DFT results

When a (010) film of Nb5Ni (about 13 Å thick ({110} on the underlying cubic axes), with Ti for the outermost Nb) is calculated with DFT (r2SCAN), the density of states within about 0.2 eV of the Fermi level is 1.391 states/eV per atom.
We ran PBEsol+DMFT on a (001) film of HfCrP (about 8 Å thick, with Nb for the outermost Hf) and found that its largest lasting moment of a d shell in the paramagnet is 0.883 μB, its largest instantaneous moment of a d shell is 2.266 μB and its mass enhancement of the quasiparticles is 1.511.
When a neutral Al vacancy (3-fold site) in LuAl3C3 (P63/mmc) (56-atom cell) is calculated with SCAN+rVV10 (remark: doubtful: the moment doesn't fit the electron count, so bands are partly filled on this k-mesh), the computed gap between filled and empty levels is 0.000 eV.
We ran hybrid DFT (HSE06) on CdAl4SbAs3Se (Pm) and found that its onset of strong absorption (10 per μm) is 3.065 eV, its reflectance at 589 nm is 28.69 %, its refractive index at 589 nm is 3.307, its extinction coefficient at 589 nm is 0.019, its refractive index at 193 nm is 1.571 and its extinction coefficient at 193 nm is 2.755.
When CaZn2TeO6 (R3) is calculated with DFT (r2SCAN), the energy of formation is -1.86 eV per atom.
When SrMg2Rh (R3m) is calculated with PET-MAD-S 1.6 (machine-learned potential), the energy of formation is -0.25 eV per atom.
When a (11-20) slab of BaTiH4 (R-3m) (8.6 Å thick) is calculated with DFT (LDA) (remark: doubtful: it includes the strain energy of another functional's geometry), the surface energy is 0.11 J/m².
When Hf2AlB6 (P6/mmm) is calculated with mBEEF, the computed band gap is 0.00 eV.
We ran DFT (r2SCAN) on a (11-20) slab of Cr4GeC2As (P-6m2) (4.4 Å thick) (remark: doubtful) and found that its work function is 4.48 eV.
We ran hybrid DFT (HSE06) on Au substituting for Cu (site 1 of 2) in Cu6ZnGa (P-6m2) (1 in 18) and found that its substitution energy is -0.13 eV.
We ran DFT (r2SCAN) on Pd_Co in MgY2CoC (P4/mmm) (16.7% Pd substitution) and found that its density of states within about 0.4 eV of the Fermi level is 0.573 states/eV per atom.
When a (100)-oriented slab of In8Se (approx. thickness 11 Å, Ga instead of the outermost In) is calculated with DFT (r2SCAN), the density of states within about 0.2 eV of the Fermi level is 0.401 states/eV per atom.
We ran GAM on BeHg2Te3 (Cmc21) and found that its mean electron mass is 0.05 electron masses.
We ran DFT (r2SCAN) on In2Ga2P3Sb (Pm) and found that its lattice constant a is 7.173 Å, its lattice constant b is 4.114 Å and its lattice constant c is 7.224 Å.
We ran BLYP on a (100) slab of RuRhNi2 (I-4m2) (3.6 Å thick) and found that its work function is 4.36 eV.
When In2Au2Sn (P-3m1) is calculated with hybrid DFT (HSE06) (remark: doubtful: it includes the strain energy of another functional's geometry), the energy of formation is -0.13 eV per atom.
When Mo substituting for Al in V3Al (Pm-3n) (25% Mo) is calculated with WC, the density of states within about 0.4 eV of the Fermi level is 1.210 states/eV per atom, the net spin moment of the cell is 0.004 μB and the largest spin moment on one atom is 0.000 μB.
When a (100) slab of V7Co (I4/mmm) (8.2 Å thick) is calculated with hybrid DFT (HSE06), the work function is 4.81 eV.
We ran hybrid DFT (HSE06) on the (11-20) surface of SrLaTeSe (R3m) (11.0 Å film) and found that its computed band gap is 0.00 eV.
We ran DFT (LDA) on C_As in CuGeAsTe (R3m) (1-in-7 replacement) and found that its density of states within about 0.4 eV of the Fermi level is 0.312 states/eV per atom.
When the (100) surface of Li2AcBS4 (I-42m) (15.8 Å film) is calculated with PET-MAD-S 1.6 (machine-learned potential), the surface energy is 0.72 J/m².
When a (110) slab of KCaClBr2 (Cmcm) (12.1 Å thick) is calculated with hybrid DFT (HSE06), the mean distance to the nearest neighbour is 2.849 Å, the distance between the film's outermost nuclei is 11.12 Å and the shortest distance between two atoms is 2.691 Å.
When a (110)-oriented slab of MnFe2Ge (~8 Å thick) is calculated with PBEsol+DMFT, the largest lasting moment of a d shell in the paramagnet is 3.008 μB and the largest instantaneous moment of a d shell is 3.299 μB.
When a two-dimensional structure of HfBiTe (R-3m) (4L) is calculated with r2SCAN+D3(BJ), the cleavage energy is 0.42 J/m².